With HISS, we obtain for K4SeSO6 [P3m1] (-2% biaxial strain in the (0001) plane) a calculated smallest direct gap of 6.539 eV.
With HISS, we obtain for Ti3C2V [P63/mmc] a calculated band gap of 0.00 eV.
Calculations on intermetallic Ta4Nb4NiPd3 [I4mm] (pressurized to 1.5 GPa) with r2SCAN yield a volume of 16.4 Å³/atom.
With LDA, we obtain for LiRhIn2 [Fm-3m] a density of states within about 0.2 eV of the Fermi level of 0.357 states/eV per atom and a mean Fermi velocity of 9.228 10⁵ m/s.
With PBEsol, we obtain for the scandium silver sulfide ScAgS2 [P3m1] a volume of 20.1 Å³/atom.
Calculations on ordered MoGe0.5Si1.5 [P4/nmm] with HISS yield a density of states within about 0.4 eV of the Fermi level of 0.052 states/eV per atom.
Calculations on SnPbTi2O6 [I4mm] with PBEsol yield a hole mass (harmonic mean over directions) of 0.551 m_e, a shear modulus (Hill average) of 40.16 GPa, a Young's modulus (Hill average) of 101.8 GPa, a highest zone-centre vibration of the computed cell of 823.0 cm⁻¹ and an energy of mixing from PbTiO3 and SnTiO3 in the P4mm structure of -1.183 meV/atom.
Calculations on ordered GeS0.2Se0.4Te0.4 [R3m] with HSE06 yield a calculated band gap of 0.44 eV.